DFT results

With HSE06, we obtain for ternary skutterudite Ge3Ir2S3 a calculated VBM–CBM gap of 1.58 eV.
With r2SCAN, we obtain for Be4Si3BC3N in P3m1, no. 156 a calculated VBM–CBM gap of 0.68 eV.
With HSE06, we obtain for NaAlGeSe4 in I-4 a calculated VBM–CBM gap of 2.96 eV.
With r²SCAN+rVV10, we obtain for GaCr8Te16 in P3m1, no. 156 a calculated VBM–CBM gap of 0.00 eV.